DFT results

Task: estimate the revTPSS result for a (110)-oriented film of AgBr (about 14 Å thick, with Na for the outermost Ag).
Answer: ionization potential 4.46 eV

Q: What does N12 give for CoPtSn8 [C222]?
A: The formation energy from the elements is -0.31 eV atom⁻¹.

Q: What does vdW-DF2 give for the (11-20) Cs2PdTeO6 surface [No. 164] (6.4 Å film) (remark: doubtful: it includes the strain energy of another functional's geometry)?
A: The specific surface energy is 0.36 J/m^2.

Task: estimate the SCAN result for CaBi2O6 [No. 162].
Answer: atomic volume 14.8 Å³/atom

Q: What does vdW-DF2 give for the (010) Cd2HgS3 surface [No. 36] (7.2 Å film)?
A: The electron affinity is 4.57 eV.

Task: estimate the mBEEF result for Nb8Mn5Fe3 [No. 221].
Answer: theoretical energy gap 0.00 eV

Task: estimate the DFT (PBEsol) result for Sc2RuGeSi [No. 12].
Answer: frequency of the lowest Γ-point optical mode (negative values denote imaginary frequencies) 105.8 cm-1

Q: What does r2SCAN meta-GGA give for CaMg2Tl4Al2 [C2/m]?
A: The D(E) averaged from about 0.4 eV below to about 0.4 eV above E_F is 0.362 states/eV per atom.

Q: What does r2SCAN meta-GGA give for the (001) Sc5Rh6Ga surface [No. 71] (6.7 Å film)?
A: The D(E) averaged from about 0.2 eV below to about 0.2 eV above E_F is 0.539 states/eV per atom.

Q: What does r2SCAN meta-GGA give for MoRhPt [No. 107]?
A: The formation energy from the elements is -0.27 eV atom⁻¹.

Task: estimate the r²SCAN+rVV10 result for Cu2CdGeS3Se [No. 8].
Answer: atomic volume 20.3 Å³/atom

Q: What does r²SCAN+rVV10 give for CaWO4 [No. 141]?
A: The theoretical largest E_g near the Fermi energy is 4.992 eV and the theoretical ε(lowest unoccupied) − ε(highest occupied) is 4.992 eV.